DFT results

Crystal & Symmetry & Case & Functional & Remark & E_form [eV] \\
\hline
Cs2SbCl6 & #141 & neutral Cl vacancy (site 3 of 4), pure-element reservoirs, 36-atom supercell & PET-OMat-S (machine-learned potential) & - & 1.01 \\
Sn5Si7 & P3m1 & neutral Si vacancy (site 2 of 7), 36-atom cell, Sn-rich & PBE & - & 1.71 \\
W2Mo2Se5Te3 & #8 & neutral Te-on-Se antisite defect (site 1 of 5), pure-element reservoirs, 24-atom supercell & LDA & doubtful: it includes the strain energy of another functional's geometry & 0.60 \\
Cd2ZnSSe2 & #119 & neutral S self-interstitial, pure-element reservoirs, 30-atom supercell & PBE & - & 1.38 \\
SiGe & #156 & neutral Si vacancy (site 2 of 4), Ge-rich limit, 32-atom supercell & PBE & doubtful: the cell, or its vacuum, may be too small for this result & 2.67 \\
Cs2Rb2Cl3Br & #25 & neutral Cl-on-Br antisite defect, 32-atom supercell at +0.8% (100) epitaxial strain ({110} in tetragonal indexing), pure-element chemical potentials & PBE & - & -0.29 \\
Ga4Se3S & P3m1 & neutral S interstitial, under -2.4% of biaxial strain in the (0001) plane, 32-atom cell, from the pure elements & LDA & doubtful: it includes the strain energy of another functional's geometry & 1.18 \\
FeCoNi2B4 & #6 & neutral Fe-on-Ni antisite defect (site 2 of 2), pure-element reservoirs, 32-atom supercell & SevenNet-l3i5 (machine-learned potential) & - & -0.24 \\
2H-tungsten diselenide & - & neutral Cu interstitial, Se-rich limit, 24-atom supercell & PBEsol & doubtful: it includes the strain energy of another functional's geometry & 1.97 \\
Sn5C4Ge & #8 & neutral Sn vacancy (site 5 of 5), pure-element reservoirs, 30-atom supercell & PET-MAD-S 1.6 (machine-learned potential) & doubtful: it includes the strain energy of another functional's geometry & 5.89 \\
hollandite-type KIr4O8 & #87 & neutral O vacancy (site 2 of 2), pure-element reservoirs, 26-atom supercell & MACE-MPA-0 (machine-learned potential) & - & 3.19 \\
WMoS3Te & #156 & neutral Te vacancy (site 2 of 2), pure-element reservoirs, 36-atom supercell & MACE-MPA-0+D3(BJ) (machine-learned potential) & - & 1.19 \\
Ge2Y2Te5 & #164 & neutral Te vacancy (next to 3 Ge and 3 Y), pure-element reservoirs, 36-atom supercell & rev-vdW-DF2 & doubtful & 2.72 \\
Cu2InAlO4 & #166 & neutral Li interstitial, pure-element reservoirs, 32-atom supercell & vdW-DF-cx & doubtful: it includes the strain energy of another functional's geometry & 0.11 \\
InGaSb2 & #156 & neutral Sb-on-In antisite defect, pure-element reservoirs, 36-atom supercell & LDA & doubtful: it includes the strain energy of another functional's geometry & 1.35 \\
wurtzite InAs & P63mc & neutral In vacancy, 36-atom cell, As-rich & PBEsol & - & 2.84 \\